Simulation summary

When a Wulff-shaped particle of tetragonal (P42/nmc) ZrO2 (with water at a chemical potential of -1.5 eV from a free molecule's energy at 0 K, from bulk and surface energies alone) is calculated with r2SCAN+rVV10 (remark: this method missed its lab check; rough under about 2 nm), the equivalent sphere diameter below which it is more stable than the monoclinic (P21/c) phase (at that phase's density) is 0.67 nm. We ran one-shot HSE06 on r2SCAN+rVV10 orbitals and geometries on a Wulff-shaped particle of tetragonal (P42/nmc) HfO2 (bare, from bulk and surface energies alone) (remark: the same calculation in r2SCAN+rVV10 missed its lab check; rough under about 2 nm) and found that its equivalent sphere diameter below which it is more stable than the monoclinic (P21/c) phase (at that phase's density) is 0.90 nm.